Computed values

| compound | system | theory | remark | result |
|---|---|---|---|---|
| •N≡Ga3 center near the Si3N4 interface with polar GaN surfaces | 0.8 Å into the GaN from interface 2, the N face, (000-1), of GaN against Si3N4, total charge +1, reaction: N-H + H on an anion → bare N + H2 | r2SCAN + harmonic transition-state theory | one path at one site in one model; more than one step, with one saddle converged; only H's modes are counted; no tunnelling; not checked against measurements | kinetic isotope effect on the forward rate, hydrogen over deuterium (at 125 °C) 8.4; kinetic isotope effect on the forward rate, hydrogen over deuterium (at 400 °C) 3.2 |
| near-interface Si dangling-bond defect backed by one Si and two O in SiO2 on Si(001) (model 2) | 0.9 Å into the amorphous SiO2 from interface 1, total charge 0, reaction: Si-H + H2O → Si-OH + H2 | r2SCAN + harmonic transition-state theory | one path at one site in one model; only H's modes are counted; no tunnelling; not checked against measurements | kinetic isotope effect on the forward rate, hydrogen over deuterium (at 125 °C) 4.5; kinetic isotope effect on the forward rate, hydrogen over deuterium (at 400 °C) 2.7 |
| oxygen vacancy near the interface of (0001)-oriented GaN with Al2O3 | 0.8 Å into the amorphous Al2O3 from interface 1, the Ga face, (0001), of GaN against Al2O3, total charge 0, reaction: the O vacancy + H2 → 2 H on its cations | r2SCAN + harmonic transition-state theory | one path at one site in one model; only H's modes are counted; no tunnelling; not checked against measurements | kinetic isotope effect on the forward rate, hydrogen over deuterium (at 125 °C) 3.7; kinetic isotope effect on the forward rate, hydrogen over deuterium (at 400 °C) 2.6; kinetic isotope effect on the reverse rate, hydrogen over deuterium (at 125 °C) 2.4; kinetic isotope effect on the reverse rate, hydrogen over deuterium (at 400 °C) 1.8 |
| a C dangling bond (backed by three C, a C on a Si site of the top layer) near the interface of SiO2 on the polar faces of 4H-SiC (model 4) | 0.9 Å into the 4H-SiC from interface 1, the Si face, (0001), of 4H-SiC against SiO2, total charge +1, reaction: C-H + H in a bond of the channel → bare C + H2 | r2SCAN + harmonic transition-state theory | one path at one site in one model; the bonds that change differ from those named; the reactants have a lower arrangement; only H's modes are counted; no tunnelling; the same calculation in HSE06 missed its lab check | kinetic isotope effect on the forward rate, hydrogen over deuterium (at 125 °C) 3.6; kinetic isotope effect on the forward rate, hydrogen over deuterium (at 400 °C) 2.2 |